Simulation summary

According to r²SCAN, Zn2In2O5 [R3m] has a compression modulus of 154 GPa.

At the r²SCAN level, the Hf-Ta-Fe compound Hf2TaFe [#123] shows a spectral width of the indefinite-permittivity range of 0.00 eV and an average interband contribution to Im(ε) in the 800–2500 nm range of 42.

At the r²SCAN level, CaLaNi4Ge2 (calcium lanthanum nickel germanide) [#187] shows an interband contribution to ε_2 at 3 eV of 8.4 and an interband contribution to ε_2 at 5 eV of 6.4.

At the r²SCAN level, K2CaCeO4 [P2/m] shows an average Bader charge of K of 0.81 e, an average Bader charge of Ca of 1.55 e, an average Bader charge of Ce of 2.25 e and an average Bader charge of O of -1.36 e.

At the r²SCAN level, the Pu-Ga compound Pu3Ga [#221] shows a Pu 6d partial density of states at the Fermi level per eV per Pu atom of 0.26, a Pu 5f partial density of states at the Fermi level per eV per Pu atom of 0.44, a Ga 4s partial density of states at the Fermi level per eV per Ga atom of 0.004 and a Ga 4p partial density of states at the Fermi level per eV per Ga atom of 0.23.

At the r2SCAN+rVV10 level, BaRhBiSb (barium rhodium bismuth antimonide) [#63] shows a wavelength of the dip in reflectivity of 390 nm and a reflectivity at the dip of 35 %.

According to HSE, C12H11N3OS [#2] has a calculated lowest direct bandgap of 2.95 eV and a calculated SOC-corrected band gap of 2.76 eV.

According to r²SCAN, the Ti-Ni-Ga compound TiNi6Ga [#123] has a (ρλ)_max (worst transport axis) of 18.5 ×10⁻¹⁶ Ω m² and a degree of transport spin polarisation of 0.0 %.

At the r²SCAN level, CaNi4Si2 (calcium nickel silicide) [#140] shows a volume-normalised absorption cross-section of a small spherical particle in water over 400–700 nm of 23 μm²/μm³ and a volume-normalised absorption cross-section of a small spherical particle in water over 700–1350 nm of 6.3 μm²/μm³.

At the r²SCAN level, the Y-Ni-Ir compound Y6NiIr5 [#65] shows an yttrium 4d occupation number per atom of 2.1, a mean energy of the filled yttrium 4d states measured from the Fermi level of -2.79 eV, a nickel 3d occupation number per atom of 8.9, a mean energy of the filled nickel 3d states measured from the Fermi level of -1.60 eV, an iridium 5d occupation number per atom of 8.1 and a mean energy of the filled iridium 5d states measured from the Fermi level of -2.60 eV.

According to r²SCAN, CaHfIr2 [P4/mmm] has a shortest Hf–Ir distance of 2.75 Å and a shortest Ca–Ir distance of 3.05 Å.

At the r²SCAN level, the Ca-Y-Zn compound CaY5Zn6 [#65] shows a Ca-site V_zz of 0.29 ×10²¹ V/m², a η_Q(Ca) of 0.56, a magnitude of the Ca quadrupole coupling constant of 0.284 MHz and a highest nuclear quadrupole resonance frequency of calcium of 0.059 MHz.

At the r²SCAN level, the Ir-Hf-Sn compound Ir2HfSn [#194] shows a wavelength of the dip in reflectivity of 670 nm and a reflectivity at the dip of 42 %.

At the r²SCAN level, GdGaF6 [R-3] shows a magnetization of 0.67 T.

According to r2SCAN+U, NiLi2Na2TeO6 [#5] has a conduction-band effective mass of 0.54 m_0.

According to r2SCAN+rVV10, CsZnAmTe3 (cesium zinc americium telluride) [#63] has a net magnetization of 0.00 μB/atom.

At the r2SCAN+rVV10 level, CsCuZrSe3 [Cmcm] shows a B/G ratio of 1.51, a longitudinal wave speed c_L of 3.68 km s⁻¹, a shear wave velocity of 2.18 km s⁻¹, a mean sound velocity v_m of 2.42 km s⁻¹, a Debye temperature θ_D of 242 K and an amorphous limit of the lattice thermal conductivity of 0.51 W/m-K.

According to r2SCAN+rVV10, RbSnGeCl5 [C2/c] has an E_f of -1.34 eV/atom.

According to r²SCAN, InRh4S8 (indium rhodium sulfide) [#216] has a compression modulus of 78 GPa.

According to r²SCAN, Cd2AsO4F [#15] has an E_hull of 0.0 meV per atom, an atomization energy per atom of 3.82 eV/atom and a mass density of 5.59 g/cc.

According to r²SCAN, MgAg5Sn [C2/c] has an E_f of -0.01 eV/atom.

According to r2SCAN+rVV10 shifted to the HSE06 gap, Ba2GeBi2 [#14] has a long-wavelength refractive index of 3.76, an ion-clamped dielectric constant of 14.1, a refractive index at a wavelength of 589 nm of 3.49, a long-wavelength Δn of 0.548, a refractive-index anisotropy at 589 nm of 0.145 and an optical absorption edge at 1 μm⁻¹ (direct transitions only) of 0.89 eV.

According to HSE, TmNiO3 [P21/c] (remark: 4f moments left out) has a maximum absolute site-projected moment within Ni spheres of 1.57 Bohr magnetons.

According to r²SCAN, K2Na3InO4 (potassium sodium indium oxide) [#58] has a potassium 3p occupation number per atom of 6.0, a centre of gravity of the occupied K 3p states with respect to the top of the valence band of -12.70 eV, an indium 5s occupation number per atom of 0.8, a centre of gravity of the occupied In 5s states with respect to the top of the valence band of -5.25 eV, an indium 5p occupation number per atom of 0.9 and a centre of gravity of the occupied In 5p states with respect to the top of the valence band of -1.64 eV.